* TaSi2 (#180), zirconium at the silicon position, rich limits set by the pure elements or spontaneous vacancies, ignoring other compounds: r²SCAN (remark: not checked against measurements) dissolution energy of Zr from bulk Zr (Ta-rich) 1.34 eV, dissolution energy of Zr from bulk Zr (Si-rich) 2.03 eV
* amorphous Ta2O5 with 4.7 OH per nm², Cl atom (in Cl3Ta; bonded to Ta; accepting an H bond from O; one of 3 alike) of the adsorbed product of the step O-H* + O-TaCl4* → (O)2TaCl3* + HCl (earlier: TaCl5 binds at O-H and loses Cl as HCl), coverage 0.79 per nm²: HSE06 ΔSCF on r2SCAN+rVV10 geometries (remark: not checked against measurements; one small patch, and a learned potential made the glass; the surface is metastable, as it has a lower form; the product may have lower forms) Cl 2p3/2 BE shift from the 5-atom average of Cl bonded to Ta in gas-phase TaCl5 -3.40 eV
* oxidation by aqueous ClO⁻ of the Si–H bond in silicon modeled as a Si(SiH3)(OH)2–H cluster, 3 further explicit waters, etchant at 1 mol/L, multistep oxidation: LC-ωPBE-D3(BJ)/SMD//B3LYP-D4 (remark: this method missed its lab check) ΔGRC relative to isolated reactants (T = 25 °C) 15.5 kJ mol⁻¹, ΔG of TS1 for Si-O bond formation at 25 °C with respect to the separate reactants 38.3 kJ mol⁻¹, free energy ΔG of the reaction intermediate referenced to infinitely separated reactants (adduct, 25 °C) 35.6 kJ mol⁻¹, ΔG(TS2) relative to separated reactants at 25 °C, H–O forms, Si–H breaks and O–Cl breaks 89.3 kJ mol⁻¹, ΔG of the product complex vs. separated reactants (25 °C) -419.3 kJ mol⁻¹
* beta-Ga2O3, carbon at the oxygen position, threefold (two tetrahedral Ga neighbors) O site, charge -1, 1 unpaired electron, no free-carrier scattering, 1e20 defects/cm³, averaged over directions: PBEsol (partly with r2SCAN force constants) + T-matrix and Boltzmann transport (remark: the same calculation in r2SCAN missed its lab check on dopants that give free carriers; the defect's scattering is probably a little low; leaves out scattering by the defect's spin or reorientation) thermal conductivity (lattice part, 200 K) 26.0 W/(m K), thermal conductivity (lattice part, 400 K) 11.7 W/(m K), thermal conductivity (lattice part, 600 K) 7.62 W/(m K)
* 2H-MoSe2:Sn (P63/mmc, [Sn] = 6.7×10²⁰ cm⁻³, 4.17% of Mo sites), bulk layered crystal, periodic array of neutral dopants, at the undoped r2SCAN+rVV10 lattice, no spin-orbit coupling: TASK on r2SCAN+rVV10 geometries (remark: not checked against measurements) shift on doping of the fourth-lowest level into which the conduction band edge splits (majority spin) 0.154 eV, spectral weight of the fourth-lowest level into which the conduction band edge splits (majority spin) 19 %, shift on doping of the fifth-lowest level into which the conduction band edge splits (majority spin) 0.346 eV, spectral weight of the fifth-lowest level into which the conduction band edge splits (majority spin) 10 %
* hydroxylated monoclinic HfO2(-111), with 2.3 terminal OH and 2.3 bridging OH per nm², band of the antisymmetric Hf-O stretch of O bonded to three Hf and Ru (mixed with the Hf-O stretch of O bonded to two Hf and Ru; the lower in wavenumber of 2 such; 2 modes per cell) at the reacting site after the step O-H* + RuCp2 → O-Ru(C5H5)* + CpH, 1.3 nm² cell: GGA-PBEsol (remark: not checked against measurements; the product may have lower forms; rough, from few k-points) in-plane IR intensity per cell (x + y) 51 km/mol
* zircon-type HfSiO4, complex of titanium at the hafnium position and phosphorus at the silicon position, charge -2, spin 1/2, about C1 symmetry, nucleus: O with 1 Si at 1.62 Å, 1 Ti at 2.11 Å and 1 Hf at 2.21 Å, 2.11 Å from the atom with the most spin: r2SCAN on HSE06 geometries spin density integrated over the atom's Voronoi cell 0.014 electrons
* a-In-Ga-O (cation ratio In:Ga = 1:2), O atom (bonded to 1 In and 2 Ga; 3.63 Å from the defect) at interstitial H (charge +1; as a hydroxyl; nearest metals Ga at 2.4 Å, Ga at 2.5 Å, In at 3.0 Å, Ga at 3.2 Å and Ga at 3.3 Å): LAK on r2SCAN geometries (remark: such values missed their lab check; a learned potential made the glass; includes a lasting rearrangement of the glass) ¹⁷O quadrupole coupling constant (C_Q) 3.61 MHz
* oxygen vacancy (V_O) close to the interface of SnO(001) with amorphous Al2O3, 1.7 Å into the amorphous Al2O3 from interface 1, total charge 0, reaction: the O vacancy + H2 → 2 H on its cations: RPBE + transition-state theory with a kT/h prefactor (remark: one path at one site in one model; not checked against measurements) log10 of the ZPE-corrected forward rate constant in s⁻¹ at 125 °C 4.2, log10 of the ZPE-corrected forward rate constant in s⁻¹ at 400 °C 8.0, log10(k_rev/s⁻¹) with zero-point energy correction at 125 °C -2.9, log10(k_rev/s⁻¹) with zero-point energy correction at 400 °C 3.8
* HfZrO4 (Pc), Rh on Hf's site, net spin 1 μB at charge -4 and 0 μB at charge -5, in a metastable form at charge -4: HSE (remark: it has rearranged away from the named sites; one charge is never the lowest (negative U); the host also self-traps holes; such barriers missed their lab check, and real ones can be far lower) nonradiative hole capture barrier in the Marcus approximation, charge state -5 before capture 2.42 eV
* GaSb (110) surface, otherwise clean, reaction PH3(g) + CH3* → PH2* + CH4(g) (exchange with a surface group; the molecule's H atom bonds to the surface group's C atom, and the rest of the molecule stays on the surface) at a surface Ga atom, a neighbouring Sb bears H, 1.58 nm² cell: RPBE//r2SCAN+rVV10 (remark: not checked against measurements) pre-reaction adsorption energy, negative when bound -0.20 eV, ΔE_rxn from the separated reactants to the separated products -0.69 eV, energy change from separated reactants to products still adsorbed on the surface -0.54 eV, energy needed to release the adsorbed product into the gas phase -0.15 eV
* one Ta interstitial in FSG (SiOF) with 7% F, charge +3, Fermi level at mid-gap, mean over cells' lowest sites: r²SCAN (remark: not checked against measurements; the glass is a bond-switching model) solution energy relative to bulk Ta 7.27 eV, E_sol vs. isolated Ta atom -0.65 eV
* HfO2/SiO2 on s-Si0.75Ge0.25(001) (pseudomorphic to Si), Si atom (bonded to 2 H at 1.48 to 1.49 Å, 1 O at 1.64 Å and 1 Ge at 2.38 Å; bonded to the added H; 0.2 Å into the amorphous SiO2 from the Si0.75Ge0.25/SiO2 interface at the channel's lower face) at interstitial H (charge 0; spin moment 1 μB; 1.4 Å into the amorphous SiO2 from the Si0.75Ge0.25/SiO2 interface at the channel's lower face) in a stack: HSE (remark: one small model of the interface; the alloy is an ordered stand-in) q_IAO(Si) in the ground state 0.78 e
* bixbyite Sc2O3, complex of an oxygen vacancy and magnesium at the scandium position, in its lowest form at each charge: r²SCAN (remark: its two charges lie on unlike sites or axes; not checked against measurements) ε(0/+) − Ev 3.13 eV, d(ET − EV)/dp, +1/0 level -8 meV/GPa, ∂(E_CBM − ε(+1/0))/∂P 16 meV/GPa
* amorphous InGaZnO4 of low density (5.53 g/cm³), O atom (bonded to 1 In and 2 Ga; 3.24 Å from the defect) at an O vacancy (charge 0; the missing O was bonded to 2 In and 2 Ga; nearest metals Ga at 1.8 Å, In at 1.9 Å, Ga at 2.4 Å, In at 2.6 Å and Ga at 3.4 Å): HSE06 on r2SCAN geometries (remark: such values missed their lab check; a learned potential made the glass) ¹⁷O quadrupole coupling constant (C_Q) 6.33 MHz
* Si30B8O72 model of borosilicate glass with four B for every 15 Si, reaction Si-O + H2 → Si-H + H-O of one molecule with one Si-O bond, at one 1.62 Å bond picked as typical, with the attacked Si bonded to 4 O, and the leaving O to 2 Si at an angle of 136° to the bond, with the molecule beside it, before it reacts: r2SCAN+rVV10 (remark: the glass is a bond-switching model) interatomic distance from the attacked Si center to the leaving-group O 1.62 Å, r(Si_attacked–H_mol) for the molecule's attacking atom 3.13 Å, distance d(H–H) between the molecule's attacking atom and the atom being transferred 0.74 Å, distance d(O–H) between the leaving and transferred atoms 2.61 Å